First-principles data

- beta-KSiH₃ (space group Pnma, no. 62), neutral H self-interstitial (Hᵢ), periodic cell with 40 atoms: TM net spin moment of the cell 1 μB, largest spin moment on one atom 0.128 μB
- α-Cu3V2O8 (space group P-1), B substituting for Cu (5-fold site), 1 in 6: r2SCAN+D3(BJ)-ATM net spin moment of the cell 4 μB, largest spin moment on one atom 0.669 μB
- perovskite YTiO₃, W dopant on a Ti site (W(Ti)), site fraction 1/8: optPBE-vdW (remark: doubtful: the moment doesn't fit the electron count, so bands are partly filled on this k-mesh) net spin moment of the cell 8.96 μB, largest spin moment on one atom 1.505 μB
- Ba₂Sc₂O₅ (space group Cm, no. 8), F dopant on an O site (F(O)) (4-fold site), site fraction 1/20: r2SCAN+D3(BJ)-ATM net spin moment of the cell 1 μB, largest spin moment on one atom 0.065 μB
- Rb₂NiBr₄Cl₂ (space group I4/mmm, no. 139), neutral Ni self-interstitial (Niᵢ), periodic cell with 36 atoms: SOGGA (remark: doubtful: the moment doesn't fit the electron count, so bands are partly filled on this k-mesh) net spin moment of the cell 0.711 μB, largest spin moment on one atom 0.626 μB
- K2Cu3Se4O12 (space group P-1), neutral Se vacancy (site 1 of 2), 42-atom cell: r2SCAN+D4 net spin moment of the cell 6 μB, largest spin moment on one atom 0.708 μB
- Cd₅HgS₃Se₃ (space group P3m1, no. 156), Li dopant on a Hg site (Li(Hg)), site fraction 1/4: PBEsol (remark: doubtful: the moment doesn't fit the electron count, so bands are partly filled on this k-mesh) net spin moment of the cell 0.553 μB, largest spin moment on one atom 0.088 μB
- akimotoite (MgSiO3) (space group R-3), C substituting for O, 1 in 42: r2SCAN (remark: doubtful: the cell isn't fully relaxed) net spin moment of the cell 2 μB, largest spin moment on one atom 0.974 μB